Computed values

formula  space group  system  method  ionization potential (IP) [eV]
ordered Sc0.5Al0.5N  P3m1  (11-20) surface plane, 5.0 Å film  DFT (PBEsol)  4.34
Cs2SnBr2I4  I4/mmm  (101) surface plane, 20.5 Å film  vdW-DF2  5.63